## wolframite-type MgWO4, O-site As (next to 1 W), 1/16 substitution
DFT-PBEsol results
substitution energy E_sub: 7.3 eV

## In2Al3PAs4 (Cm)
r2SCAN+SOC results
average electron effective mass: 0.11 m_0